[r2SCAN] a-InGaZnO₄ (cooling rate 3 K/ps), Zn atom (bonded to 4 O; 3.94 Å from the defect) at an O vacancy holding one H (charge -1; as H on metal; the missing O was bonded to 2 In and 1 Ga; nearest metals Ga at 1.5 Å, In at 1.8 Å, In at 2.3 Å, Zn at 3.1 Å and Zn at 3.2 Å) (remark: such values missed their lab check; a learned potential made the glass; it may ionize in a larger cell; metals trap two of the electrons, and in HSE06 such forms are almost never as stable as charge +1): ⁶⁷Zn quadrupolar coupling constant C_Q = 11.4 MHz, ηQ = 0.06